Gd2MoO6 [C2/c]
functional: r2SCAN+rVV10
heat of formation: -3.20 eV atom⁻¹

Pd16PbSi15 [Cm]
functional: DFT-r2SCAN
heat of formation: -0.47 eV atom⁻¹

shandite-type Tl₂Rh₃S₂
functional: DFT-r2SCAN
heat of formation: -0.41 eV atom⁻¹

Ag₄Ga₃CrS₈O₃₂ [C2/m]
functional: r2SCANh
heat of formation: -1.49 eV atom⁻¹

Al₈In₃MnSb₁₂ [P1]
functional: r2SCAN+rVV10
heat of formation: -0.19 eV atom⁻¹

PbZrO4 [P21212]
functional: DFT-r2SCAN
heat of formation: -2.32 eV atom⁻¹

Sc₅S₇ [C2/m]
functional: DFT-PBEsol
heat of formation: -1.98 eV atom⁻¹

Nb2Fe3Al [P63/mmc]
functional: DFT-r2SCAN
heat of formation: -0.20 eV atom⁻¹